Calculated properties

Crystal; Space group; Case; Method; Remark; Result
CdLi2O2; No. 164; -; DFT (r2SCAN); -; formation energy -1.69 eV/atom
TaLiTeO6; No. 146; -; hybrid DFT (HSE06); -; calculated band gap 4.36 eV
Ag2GeS3; No. 36; -; AMSET without the carriers' screening of phonons (r2SCAN's bands fitted to HSE06's, with spin-orbit coupling); -; "share of polar phonons in the pure crystal's scattering of electrons at 600 K 92 %; ratio of the best axis's peak power factor with electrons at 600 K by AMSET to the worst axis's at that doping 1.7; peak power factor with electrons at 600 K by AMSET along the best axis 5.6 μW/(cm K²); conductivity with 10¹⁹ electrons per cm³ at 600 K by AMSET 100 S/cm; mobility with 10¹⁹ electrons per cm³ at 600 K by AMSET 63 cm²/(V s)"
MgCu2SiSe2S2; No. 5; -; hybrid DFT (HSE06); -; calculated band gap 2.49 eV
wurtzite beryllium telluride; -; -; HSE06+D3; -; volume 21.3 Å³/atom
VCe3O6; No. 148; -; r2SCAN+U; -; "shear modulus 42 GPa; Young's modulus 112 GPa"
V3Ta (210); No. 225; -; DFT (PBEsol); -; surface energy 2.76 J/m2
zinc carbodiimide; No. 122; -; r2SCAN, static, by perturbation theory; -; "largest static d for like polarisations 0.08 pm/V; powder-averaged static d 0.057 pm/V"
ZrGeTe4; No. 36; -; r2SCAN+D4; -; formation energy -0.60 eV/atom
gold monocyanide; No. 183; -; hybrid DFT (HSE06); -; calculated least direct gap 2.34 eV
La3Pt8Ga3; C2/m; -; DFT (r2SCAN); -; volume 19.6 Å³/atom
HgBeSi2N4; I-4; (101) surface; DFT (r2SCAN); may be polar; surface energy 1.65 J/m2
Mg2OTe; Pmmn; -; DFT (r2SCAN); -; lattice thermal conductivity in its best direction at 300 K by the Boltzmann equation in r2SCAN 5.89 W/(m K)
Ca5GeSi2 (102); No. 140; -; DFT (r2SCAN); -; surface energy 0.82 J/m2
lead(II) tellurite; No. 76; -; r2SCAN+rVV10; -; "lattice thermal conductivity along a at 300 K by the Boltzmann equation in r2SCAN 1.00 W/(m K); lattice thermal conductivity along b at 300 K by the Boltzmann equation in r2SCAN 1.00 W/(m K); lattice thermal conductivity along c at 300 K by the Boltzmann equation in r2SCAN 0.97 W/(m K); free path beyond which half of the heat is carried at 300 K by the Boltzmann equation in r2SCAN 14.4 nm; mean lattice thermal conductivity with one isotope of each element at 300 K by the Boltzmann equation in r2SCAN 0.99 W/(m K); share of the heat-carrying phonons' scattering that is by four-phonon collisions at 300 K by the Boltzmann equation in r2SCAN 13.7 %"
GaMg2SbO6; No. 146; -; DD-RSH-CAM with spin-orbit coupling; -; calculated excess of the least direct gap over the band gap by DD-RSH-CAM 0.12 eV